We ran r²SCAN on hexagonal Ba₃(BO₃)As [P6₃/mmc, No. 194] and found that its square root of the 1D mean-square displacement of Ba at 0 K is 4.0 pm and its square root of the 1D mean-square displacement of Ba at 300 K is 10.4 pm.

We ran r²SCAN on Cu 2p core electrons in γ-Cu₃Sn (reference: copper, in space group 225) and found that its Fermi-level-referenced binding energy (BE) is 933.40 eV, its ΔBE is 0.70 eV, its initial-state term of the binding energy shift ΔE_B is 0.45 eV and its final-state screening contribution to the chemical shift is 0.24 eV.

We ran r²SCAN on Y3Mg2TiS8 [R-3m] and found that its avg. on-site spring constant k of Y is 148 N/m, its avg. on-site spring constant k of Mg is 89 N/m, its avg. on-site spring constant k of Ti is 113 N/m and its avg. on-site spring constant k of S is 113 N/m.

When triclinic In₂SiSeS₂ [P1̄, No. 2] is calculated with r2SCAN+rVV10, the average frequency weighted by the In partial VDOS is 54 cm⁻¹, the average frequency weighted by the Si partial VDOS is 376 cm⁻¹, the average frequency weighted by the Se partial VDOS is 116 cm⁻¹ and the average frequency weighted by the S partial VDOS is 235 cm⁻¹.

When cubic YMgCu₄ [F4̄3m, No. 216] is calculated with r²SCAN, the avg. on-site spring constant k of Y is 115 N/m, the avg. on-site spring constant k of Mg is 74 N/m and the avg. on-site spring constant k of Cu is 90 N/m.

When hole carriers in half-Heusler ScPdBi is calculated with HSE06 + SOC, the absolute Seebeck coefficient S(T = 900 K) at doping level N = 1e+18 cm⁻³ is 8 uV/K, the absolute Seebeck coefficient S(T = 900 K) at doping level N = 1e+19 cm⁻³ is 39 uV/K, the absolute Seebeck coefficient S(T = 900 K) at doping level N = 1e+20 cm⁻³ is 151 uV/K and the absolute Seebeck coefficient S(T = 900 K) at doping level N = 1e+21 cm⁻³ is 63 uV/K.

When trigonal BaPt₂O₆ [P3̄1m, No. 162] is calculated with r²SCAN, the net magnetization is 0.00 μ_B/atom.

We ran PBEsol on m-Ni₄B₃ and found that its (1/ρ)(dρ/dT) at 300 K is 0.42 % per K, its electrical resistivity at 77 K is 3.5 uOhm cm, its 300 K resistivity of a 8 nm line along the most conductive of the three axes is 45 uOhm cm, its current-weighted MFP at 300 K is 5.8 nm, its τ_Drude (300 K) is 17 fs and its κ_el at 300 K from the Wiedemann–Franz relation is 22 W m-1 K-1.

When mobile electrons in orthorhombic Ge(PO₄)F [Pnma, No. 62] is calculated with r2SCAN + SOC, the (S²σ/τ)_max at T = 300 K is 3.1 ×10¹⁰ W/(m K² s), the (S²σ/τ)_max at T = 600 K is 8.6 ×10¹⁰ W/(m K² s) and the (S²σ/τ)_max at T = 900 K is 16 ×10¹⁰ W/(m K² s).

We ran r²SCAN on monoclinic BeGeAsP [Cc, No. 9] (remark: without LO-TO splitting) and found that its highest Γ-point phonon frequency is 589 cm⁻¹.

When In3AlAs4 [P-43m] is calculated with r2SCAN+rVV10 and r2SCAN, the maximum longitudinal piezoelectric stress coefficient is 0.05 C/m2, the maximum longitudinal piezoelectric coefficient d_33* is 0.6 pC/N, the largest piezoelectric shear constant d is 1.1 pC/N, the magnitude of d_h is 0.0 pC/N, the maximum g_33 over all directions is 5.3 mV m/N and the largest squared electromechanical coupling coefficient for thickness vibration is 0.0 %.

When holes in Mg2CdZn2Te5 [I-4m2] is calculated with HSE06 + SOC, the absolute Seebeck coefficient S(T = 600 K) at doping level N = 1e+18 cm⁻³ is 579 uV/K, the absolute Seebeck coefficient S(T = 600 K) at doping level N = 1e+19 cm⁻³ is 383 uV/K, the absolute Seebeck coefficient S(T = 600 K) at doping level N = 1e+20 cm⁻³ is 200 uV/K and the absolute Seebeck coefficient S(T = 600 K) at doping level N = 1e+21 cm⁻³ is 62 uV/K.